Simulation summary

Calculations on MoO2Cl2 adsorbed on a full inhibitor layer of aniline (bound by aniline → C6H6N* + ½ H2; 3.9 per nm²), less one molecule per cell, on uncovered cubic TaN(100) in a distorted form (1.54 nm² periodic slab model) with r2SCAN+rVV10 (remark: its electronic state is in doubt; the ideal slab's distortion is peculiar to this cell) yield a minimum interatomic distance between Cl of the adsorbed molecule and Ta of the substrate surface of 2.44 angstrom, a minimum interatomic distance between O of the adsorbed molecule and Ta of the substrate surface of 1.80 angstrom, a vertical distance of the precursor's Mo above the undisturbed layer's highest heavy atom of -2.9 angstrom and a net Bader charge on the adsorbed molecule of -1.96 e.